{"formula": "ZnTe", "sg": "P6₃/mmc", "xc": "MS2", "DOS within ~0.2 eV of E_F [states/eV per atom]": 0.279, "mean carrier speed at the Fermi energy [10⁵ m/s]": 5.167}
{"formula": "β-LiAg", "sg": "Pm-3m", "xc": "r2SCAN", "DOS within ~0.2 eV of E_F [states/eV per atom]": 0.275}
{"formula": "Ta₃Nb₂C₅", "sg": "Cm", "case": "+0.5% uniaxial strain along [001]", "xc": "PBEsol", "DOS within ~0.2 eV of E_F [states/eV per atom]": 0.809, "strain-induced change in total energy [meV/atom]": 0.235, "axial stress under uniaxial loading (tensile positive) [GPa]": 1.240}
{"formula": "Be₂TaVC₂", "sg": "P-6m2", "case": "+1.5% biaxial strain in the (10-10) plane", "xc": "PBEsol", "DOS within ~0.2 eV of E_F [states/eV per atom]": 0.493, "strain-induced change in total energy [meV/atom]": 5.440, "direction-averaged in-plane stress σ_ip (positive for tension) [GPa]": 7.222}
{"formula": "PbVGe₂", "sg": "R3m", "case": "on the lattice of PbSiGe2", "xc": "PBE", "DOS within ~0.2 eV of E_F [states/eV per atom]": 0.800, "mean carrier speed at the Fermi energy [10⁵ m/s]": 3.128, "degree of spin polarisation around E_F [%]": 26.32, "highest spin magnetic moment among all atomic sites [Bohr magnetons]": 2.438}
{"formula": "Pt₂Fe₃", "sg": "I4/mmm", "xc": "LDA", "DOS within ~0.2 eV of E_F [states/eV per atom]": 1.006, "degree of spin polarisation around E_F [%]": -9.59, "highest spin magnetic moment among all atomic sites [Bohr magnetons]": 2.701}
{"formula": "rock-salt CdTe", "sg": "Fm-3m", "case": "on the lattice of HgTe", "xc": "r2SCAN", "DOS within ~0.2 eV of E_F [states/eV per atom]": 0.344, "mean carrier speed at the Fermi energy [10⁵ m/s]": 4.989}
{"formula": "AlBP₂", "sg": "C2/m", "xc": "LDA", "DOS within ~0.2 eV of E_F [states/eV per atom]": 0.072}
{"formula": "α-ZrSi", "xc": "PBEsol", "DOS within ~0.2 eV of E_F [states/eV per atom]": 0.266}
{"formula": "Cr₂In", "sg": "I4/mmm", "xc": "r2SCAN", "DOS within ~0.2 eV of E_F [states/eV per atom]": 0.783, "mean carrier speed at the Fermi energy [10⁵ m/s]": 3.379}
{"formula": "Co2Ag2Al3", "sg": "Cm", "case": "+2% uniaxial strain along [001]", "xc": "TPSS", "DOS within ~0.2 eV of E_F [states/eV per atom]": 0.474}
{"formula": "Ta₂NbSi₆", "sg": "C222", "case": "+1% biaxial strain in the (001) plane", "xc": "rSCAN", "DOS within ~0.2 eV of E_F [states/eV per atom]": 0.306}
{"formula": "IrCoNiAl₃", "sg": "P4mm", "xc": "LDA (VWN)", "DOS within ~0.2 eV of E_F [states/eV per atom]": 0.540, "degree of spin polarisation around E_F [%]": 3.93, "highest spin magnetic moment among all atomic sites [Bohr magnetons]": 0.157}
{"formula": "NiCu", "sg": "Pm-3m", "xc": "rSCAN", "remark": "doubtful", "DOS within ~0.2 eV of E_F [states/eV per atom]": 1.194, "degree of spin polarisation around E_F [%]": -73.36}
{"formula": "OsTcO₆", "sg": "P4/mmm", "xc": "PBE", "DOS within ~0.2 eV of E_F [states/eV per atom]": 0.299}
{"formula": "VBiAl₂O₆", "sg": "R3", "xc": "PBE", "DOS within ~0.2 eV of E_F [states/eV per atom]": 0.542, "degree of spin polarisation around E_F [%]": 100, "highest spin magnetic moment among all atomic sites [Bohr magnetons]": 1.812}